{"formula": "diamond cubic Si", "case": "Al–In complex (Al_Si–In_Si), charge -1, spin 1/2, about C3v symmetry, nucleus: Si with 4 Si at 2.34 to 2.36 Å, 6.17 Å from the atom with the most spin, mean of 3 alike", "xc": "r2SCAN on HSE06 geometries", "remark": "the isotropic part lacks core polarization", "²⁹Si Fermi contact term [MHz]": -17.5, "silicon-29 dipolar hyperfine coupling constant (A∥ − A_iso)/2 [MHz]": -3.15}